DFT results

r²SCAN on r²SCAN+rVV10 geometries predicts that a surface Ru atom (bonded to 9 Ru, and to 2 C and Cr of the adsorbate; 0.1 Å above the adsorbate-free surface's top heavy atom; one of 2 alike) beside reacted Cr(CO)6 (split into C4CrO4 (on Ru) and 2 × CO (on Ru)) on adsorbate-free Ru(0001) (surface concentration Γ = 0.99 nm⁻²) (remark: other products may be lower) has a Bader charge on Ru in the ground state of 0.10 e and a Q_Bader of Ru (final state, incl. core-hole charge) of -0.20 e.